Simulation summary

(CH₃)₂NNH₂* → CH₃N(CH₂)NH₂* + H* on Rh(111) precovered with 3.0 CH₂CHCH₂/nm², 1.01 nm² of surface per periodic cell by harmonic transition-state theory on RPBE//rev-vdW-DF2 (remark: the barrier may be too high, as the path starts above the reactants' lowest state; the layer rearranges into a higher form than its reference, and a lower one may exist; any barrier to entering the layer is left out; may be too fast, as any rise to the separated fragments isn't counted) -> log10 of the unblocked reaction probability per gas-surface encounter at 300 °C (no blocking by the layer) -22.9
amorphous Ga-Zn oxide (Ga:Zn = 1:5), O atom (bonded to 5 Zn at 1.92 to 2.47 Å), defect-free, quenched sample 6 by LAK on r2SCAN geometries (remark: such values missed their lab check; a learned potential made the glass; the sign means little, as η is near 1) -> ¹⁷O quadrupolar coupling constant C_Q 3.40 MHz